Simulation summary

At the HSE06 (partly with r2SCAN force constants) + T-matrix and Boltzmann transport level, La on B's site in BN (F-43m) (neutral, 1e20 defects/cm³) (remark: the same calculation in r2SCAN missed its lab check; from a small supercell, whose images affect the defect strongly) shows a thermal conductivity (lattice part, 200 K) of 316 W m⁻¹ K⁻¹, a thermal conductivity (lattice part, 400 K) of 253 W m⁻¹ K⁻¹ and a thermal conductivity (lattice part, 600 K) of 229 W m⁻¹ K⁻¹.

At the r2SCAN + T-matrix and Boltzmann transport level, a phosphorus dopant on an arsenic site (P_As) in cubic boron arsenide (F-43m) (electrically neutral, 1x10^20 defects/cc) (remark: this method missed its lab check) shows a thermal conductivity (lattice part, 200 K) of 356 W m⁻¹ K⁻¹, a thermal conductivity (lattice part, 400 K) of 218 W m⁻¹ K⁻¹ and a thermal conductivity (lattice part, 600 K) of 166 W m⁻¹ K⁻¹.

At the r2SCAN + T-matrix and Boltzmann transport level, Mg on In's site in ZnInGaO4 (R3m) (ordered model, charge +1, no free-carrier scattering, 1e20 defects/cm³, averaged over directions) (remark: this method missed its lab check on dopants that give free carriers; the defect's scattering is probably a little low; the real, disordered material conducts heat much less well) shows a thermal conductivity (lattice part, 200 K) of 28.6 W m⁻¹ K⁻¹, a thermal conductivity (lattice part, 400 K) of 13.8 W m⁻¹ K⁻¹ and a thermal conductivity (lattice part, 600 K) of 9.30 W m⁻¹ K⁻¹.

According to r2SCAN + T-matrix and Boltzmann transport, a lead dopant on a magnesium site (Pb_Mg) in magnesium oxide (MgO) (Fm-3m) (electrically neutral, 1x10^20 defects/cc) (remark: this method missed its lab check) has a thermal conductivity (lattice part, 200 K) of 44.8 W m⁻¹ K⁻¹, a thermal conductivity (lattice part, 400 K) of 27.0 W m⁻¹ K⁻¹ and a thermal conductivity (lattice part, 600 K) of 18.6 W m⁻¹ K⁻¹.